First-principles data

Formula & Space group & Theory & Remark & Magnetization M [μ_B/atom] \\
\hline
SnPb$_4$Se$_5$ & R$\bar{3}$m & r2SCAN+rVV10 & - & 0.0 \\
Y$_8$P$_3$I$_8$ & R$\bar{3}$m & r2SCAN+rVV10 & - & 0.0 \\
Hg$_3$S$_2$ & C2/m & HSE06+D3 & - & 0.0 \\
phase A (Mg$_7$Si$_2$O$_{14}$H$_6$) & - & r2SCAN & - & 0.0 \\
Cd$_2$Na$_6$S$_5$ & Imm2 & r2SCAN & - & 0.0 \\
I & Pm-3m & PBE & - & 0.0 \\
CrCuF$_6$ & P$\bar{1}$ & HSE06 & - & 0.4 \\
AgSiBO$_4$ & I$\bar{4}$ & r2SCAN & - & 0.0 \\
KAuSb & P63/mmc & r2SCAN+rVV10 & - & 0.1 \\
Na$_6$O$_2$Te & Fm$\bar{3}$m & PBE & - & 0.0 \\
Nb2SnB & P63/mmc & r2SCAN & - & 0.0 \\
CrFeF$_6$ & P2$_1$/c & r2SCAN+U & - & 0.0 \\
MnYPO & P4/nmm & r2SCAN+rVV10 & - & 0.0 \\
Cu4Mn3O8 & P2/m & r2SCAN & - & 0.6 \\
CoCs$_3$O$_4$ & C2/m & r2SCAN+U & the magnetic order is undecided & 0.1 \\
Tl3BO3 & P63/m & HSE06 & - & 0.0 \\
Sn$_6$Au$_2$Rh$_4$Hf$_5$ & Cm & r2SCAN & - & 0.0 \\
RbAsO$_2$ & Ibam & r2SCAN+rVV10 & - & 0.0 \\
Ga$_4$P$_5$H$_3$ & P1 & r2SCAN & - & 0.0 \\
CuTa(BO3)2 & R-3 & r2SCAN & - & 0.0 \\
Be$_3$H$_4$F$_2$ & C2 & r2SCAN & - & 0.0 \\
SbBr3 & Pnma & r2SCAN+D4 & - & 0.0 \\
LiAu3Pb3Bi & P63mc & r2SCAN & - & 0.0 \\
TlAlS$_2$O$_8$ & P$\bar{3}$m1 & HSE06 & - & 0.0 \\